GGA-PBEsol run on GaAlN2 in P3m1, P3m1 order with 50% unlike pairs finished: total energy with respect to the P3m1 configuration with 33% unlike-atom pairs = 1.205 meV/atom
GGA-PBEsol run on MgZnO2 in P3m1, P3m1 order with 50% unlike pairs finished: total energy with respect to the P3m1 configuration with 33% unlike-atom pairs = -2.609 meV/atom